DFT results

Calculations on tetragonal In$_2$AlAs$_3$ (I4/mmm, No. 139) (at the lattice parameters of In$_2$GaAs$_3$) with HSE06 hybrid DFT yield a calculated bandgap energy of 0.00 eV. With DFT (PBEsol), we obtain for trigonal Pd$_2$SbTe$_3$ (P$\bar{3}$m1, No. 164) a calculated bandgap energy of 0.00 eV. Calculations on orthorhombic calcium orthostannate (Pbam, No. 55) ((100)-plane biaxial strain: +3%) with PBEsol+D3(BJ) yield a calculated bandgap energy of 2.55 eV. In experiments on unstrained Ca2SnO4 (Pbam), the band gap is 5.05 eV. Calculations on trigonal SnSiO$_4$ (P312, No. 149) (ordered P312 structure with 12% unlike-atom pairs) with vdW-DF yield a calculated bandgap energy of 2.46 eV. Calculations on thortveitite (scandium disilicate) (pressure: 10 GPa) with r2SCAN meta-GGA yield a calculated bandgap energy of 5.19 eV. With r2SCAN meta-GGA, we obtain for orthorhombic Nb$_4$Au (Fmmm, No. 69) (uniaxial [001] strain of +1.2%) a calculated bandgap energy of 0.00 eV. With DFT (PBEsol), we obtain for Mg5ZnSe3Te3 (P3m1) (+1.5% biaxial strain in the (11-20) plane) a calculated bandgap energy of 1.43 eV. Calculations on monoclinic C$_5$H$_5$Cl$_3$Ti (P2$_1$/m, No. 11) with DFT-LDA yield a calculated bandgap energy of 2.46 eV. With HSE06+D3(BJ), we obtain for triclinic C$_{22}$H$_4$F$_8$O$_2$ (P$\bar{1}$, No. 2) (pressure: 6 GPa) a calculated bandgap energy of 2.06 eV. Calculations on tetragonal Zn$_4$NiAgGa$_2$ (P4/mmm, No. 123) with HISS yield a calculated bandgap energy of 0.00 eV. With HSE06 hybrid DFT, we obtain for tetragonal Fe$_3$Pt$_{12}$Al (P4/mmm, No. 123) ((001)-plane biaxial strain: +0.75%) a calculated bandgap energy of 0.00 eV. Calculations on monoclinic C$_5$Cl$_2$BrI$_2$N (P2$_1$/c, No. 14) with HSE06+D3(BJ) yield a calculated bandgap energy of 3.75 eV. With PBEsol+SOC, we obtain for HoCo3B2 (P6/mmm) a calculated bandgap energy of 0.00 eV. Calculations on ZnAs2Te (R3m) (-0.5% biaxial strain in the (0001) plane) with LC-ωPBE (remark: doubtful: the step to a band edge, which was taken from another method's bands, may not hold here) yield a calculated bandgap energy of 4.59 eV. With DFT (PBEsol), we obtain for orthorhombic BeZn$_3$TeS$_3$ (Imm2, No. 44) (ordered Cm structure with 42% unlike-atom pairs) a calculated bandgap energy of 1.19 eV. Calculations on orthorhombic MnFe$_8$Ni$_3$ (Pmmm, No. 47) (pressure: 5 GPa) with PBEsol+DMFT yield a calculated bandgap energy of 0.00 eV.